| Crystal | System | Theory | Remark | ΔΔE_ads vs. clean surface (positive = weaker binding) [eV] |
|---|---|---|---|---|
| atomic H adsorbed on Mo(110) precovered with 1.7 PhEt per nm² | 1.75 nm² cell, PhEt: ethylbenzene | r²SCAN+rVV10//rev-vdW-DF2 | the same calculation in rev-vdW-DF2 missed its lab check on clean surfaces; the search may have missed a lower arrangement of the layer; the clean surface's cell may differ in width | 0.01 |